Calculated properties

RbPdPu2S4 (Cmcm) | r2SCAN | density of states at the Fermi level with spin-orbit coupling 0.78 per eV per atom
Sr4In3Sn (Pmm2) | r2SCAN | enthalpy of formation -0.63 eV atom⁻¹
K2ZnSi (Cmcm) | r2SCAN shifted to the HSE06 gap | calculated blueshift of the absorption onset from the bandgap 0.35 eV | absorption threshold for vertical transitions at α = 10 μm⁻¹ 2.03 eV | direct absorption coefficient at 589 nm 17 per μm | photovoltaic efficiency limit of a 0.5 μm film from direct optical transitions 18.0 %
Na3InCl6 (P-31c) | r2SCAN+rVV10 | mean Bader charge on sodium atoms 0.89 e | mean Bader charge on indium atoms 1.74 e | mean Bader charge on chlorine atoms -0.73 e